According to RPA@r2SCAN, NaCu₂N (P4/mmm) (remark: doubtful: the cell and its end members may not have kept one structure) has an energy of mixing from Cu3N and Na3N in the Pm-3m structure of -158.3 meV/atom.